CdHg5S2Te4 (P3m1, no. 156) / LDA / calculated band gap 0.0 eV
Ga2BP3 (Cmc21, no. 36), [010] axis strained uniaxially by -1.5% / LDA / calculated band gap 1.0 eV
TaAgGa2 (P4/mmm, no. 123) / rSCAN / calculated band gap 0.0 eV
Ca3Cd2Cu2As4 (P-3m1), -1.5% biaxial strain in the (11-20) plane / HSE06 / calculated band gap 0.8 eV
Cs2MgH4 (I4/mmm, no. 139) / HISS / calculated band gap 4.5 eV
Ba6Bi3IBr2 (C2/m, no. 12), keeping the Sr6Bi3IBr2 lattice / HSE06 / calculated band gap 1.0 eV
ScHfNi (P4/nmm, no. 129), keeping the YHfNi lattice / r²SCAN+rVV10 / calculated band gap 0.0 eV
Ti6In2CN (Fm-3m, no. 225) / r2SCAN / calculated band gap 0.0 eV